Calculated properties

We ran DD-PBE0 on HSE06 geometries on a vacancy on the Al sublattice paired with Ge at the Al position (V_Al–Ge_Al) in wurtzite AlN (charge -1, spin 1/2, about Cs symmetry, nucleus: Al with 4 N at 1.87 to 1.93 Å, 1.87 Å from the atom with the most spin, mean of 2 alike) and found that its ²⁷Al quadrupolar coupling constant is 6.70 MHz and its ∫(ρ↑ − ρ↓) dV over the atom's Voronoi cell is -0.002 electrons.
When Os on Al's site in alpha-Al2O3 (R-3c) (charge -2, spin 1/2, about C1 symmetry, nucleus: Al with 6 O at 1.74 to 2.05 Å, 3.53 Å from the atom with the most spin) is calculated with DD-PBE0 on HSE06 geometries (remark: this charge is never the stable one), the ²⁷Al quadrupolar coupling constant is -10.5 MHz and the ∫(ρ↑ − ρ↓) dV over the atom's Voronoi cell is 0.001 electrons.